DFT results

Compound, System, Method, Cleavage energy [J/m²]
24H-CdI2, "2D sheet, 3-layer stack", r2SCAN+D3(BJ), 0.2